First-principles data

Within HSE06, KCuO [I4/mmm] is found to have a ΔHf of -1.02 eV atom⁻¹.
Cs₂KAc₃Te₆ [C2/m] was studied in r2SCAN+D3(BJ)-ATM (remark: doubtful: it includes the strain energy of another functional's geometry), where its ΔHf equals -1.78 eV atom⁻¹.